Computed values

With r²SCAN, we obtain for LuMgNi2P2 (space group P-3m1) (on the lattice of MgLaNi2P2) a mean distance to the nearest neighbour of 2.482 Å and a mean distance from the Lu site to its 14 nearest neighbours of 3.024 Å.
With PBEsol, we obtain for Hf3Sn2Ti (space group Fmm2) (on the lattice of Hf3TiGe2) a mean distance to the nearest neighbour of 2.658 Å and a mean distance from the Sn site to its 10 nearest neighbours of 2.754 Å.
With r²SCAN, we obtain for c-BN (+2.4% uniaxial strain along [001], other dimensions held) a mean distance to the nearest neighbour of 1.577 Å, a shortest distance from B to its first shell of neighbours of 1.577 Å and a longest distance from B to its first shell of neighbours of 1.577 Å.
Calculations on GdAsO4 (space group I41/amd) (+2.25% shear strain between [110] and [001]) with PBEsol yield a mean distance to the nearest neighbour of 1.801 Å, a shortest distance from Gd to its first shell of neighbours of 2.317 Å and a longest distance from Gd to its first shell of neighbours of 2.443 Å.
Calculations on In2N3Sc (space group P-3m1) (-2.25% biaxial strain in the (0001) plane, other dimensions held) with r²SCAN yield a mean distance to the nearest neighbour of 2.261 Å, a shortest distance from N to its first shell of neighbours of 2.230 Å and a longest distance from N to its first shell of neighbours of 2.295 Å.
With r²SCAN, we obtain for HgMgS2 (space group I4_1/amd) (on the lattice of MgCdS2) a mean distance to the nearest neighbour of 2.567 Å and a mean distance from the Hg site to its 6 nearest neighbours of 2.723 Å.
Calculations on Al2La2S (space group R-3m) (on the lattice of La2Al2Se) with r²SCAN yield a mean distance to the nearest neighbour of 2.864 Å and a mean distance from the S site to its 6 nearest neighbours of 3.071 Å.
With r²SCAN, we obtain for MgCd2WO6 (space group R3) (+3% shear strain between [0001] and [11-20]) a mean distance to the nearest neighbour of 1.988 Å and a shortest distance from Mg to its first shell of neighbours of 2.036 Å.
Calculations on BeZn3S4 (space group P-43m) (+1.6% uniaxial strain along [001], other dimensions held) with r²SCAN yield a mean distance to the nearest neighbour of 2.225 Å, a shortest distance from S to its first shell of neighbours of 2.159 Å and a longest distance from S to its first shell of neighbours of 2.337 Å.
Calculations on CoFeSi2Sr (space group I-4m2) (+2.25% biaxial strain in the (001) plane, other dimensions held) with r²SCAN yield a mean distance to the nearest neighbour of 2.473 Å, a shortest distance from Co to its first shell of neighbours of 2.262 Å and a longest distance from Co to its first shell of neighbours of 2.262 Å.
With r²SCAN, we obtain for RuW (space group Cmmm) (on the lattice of TaRu) a mean distance to the nearest neighbour of 2.652 Å and a mean distance from the W site to its 14 nearest neighbours of 2.939 Å.
With r²SCAN, we obtain for hexagonal close-packed Ir (+3.6% biaxial strain in the (11-20) plane, other dimensions held) a mean distance to the nearest neighbour of 2.730 Å, a shortest distance from Ir to its first shell of neighbours of 2.730 Å and a longest distance from Ir to its first shell of neighbours of 2.811 Å.
Calculations on AgV3 (space group Cmmm) (on the lattice of V3Zn) with r²SCAN yield a mean distance to the nearest neighbour of 2.527 Å and a mean distance from the Ag site to its 14 nearest neighbours of 2.817 Å.
With r²SCAN, we obtain for V2CuC (space group R3m) (on the lattice of V2RhC) a mean distance to the nearest neighbour of 2.157 Å and a mean distance from the Cu site to its 12 nearest neighbours of 2.765 Å.
With r²SCAN, we obtain for Al7As2P4Sb (space group R3m) (on the lattice of Ga7P4As2Sb) a mean distance to the nearest neighbour of 2.398 Å and a mean distance from the Al site to its 4 nearest neighbours of 2.432 Å.
With r²SCAN, we obtain for La3Tl3S3TeSe2 (space group Cm) (+1.8% shear strain between [100] and [010]) a mean distance to the nearest neighbour of 3.033 Å, a shortest distance from S to its first shell of neighbours of 2.855 Å and a longest distance from S to its first shell of neighbours of 2.905 Å.
Calculations on Sc4S3O3 (space group C2) (on the lattice of Ti4S3O3) with PBEsol yield a mean distance to the nearest neighbour of 2.104 Å and a mean distance from the Sc site to its 6 nearest neighbours of 2.222 Å.
Calculations on Nb2Ta4W3 (space group P-3m1) (on the lattice of Nb2W3Mo4) with r²SCAN yield a mean distance to the nearest neighbour of 2.736 Å and a mean distance from the Ta site to its 8 nearest neighbours of 2.766 Å.
Calculations on Co5Ta (space group Cmmm) (on the lattice of TaRh5) with r²SCAN yield a mean distance to the nearest neighbour of 2.665 Å and a mean distance from the Co site to its 12 nearest neighbours of 2.716 Å.
Calculations on Hg5Se4Te (space group R3m) (on the lattice of Cd5Se4Te) with r²SCAN yield a mean distance to the nearest neighbour of 2.671 Å and a mean distance from the Hg site to its 4 nearest neighbours of 2.694 Å.
With r²SCAN, we obtain for PtAl3 (space group P-3m1) (on the lattice of CuAl3) a mean distance to the nearest neighbour of 2.665 Å and a mean distance from the Pt site to its 12 nearest neighbours of 2.703 Å.
Calculations on CaCoCuLa (space group Amm2) (on the lattice of CaLaIrCu) with r²SCAN yield a mean distance to the nearest neighbour of 2.741 Å and a mean distance from the Co site to its 2 nearest neighbours of 2.466 Å.
Calculations on Ag2PdS2 (space group Cmc2_1) (on the lattice of Na2PdS2) with r²SCAN yield a mean distance to the nearest neighbour of 2.457 Å and a mean distance from the Ag site to its first shell of neighbours of 2.874 Å.
Calculations on AlAsBiP (space group P-4m2) (on the lattice of TlAlPAs) with r²SCAN yield a mean distance to the nearest neighbour of 2.445 Å and a mean distance from the Bi site to its 4 nearest neighbours of 2.730 Å.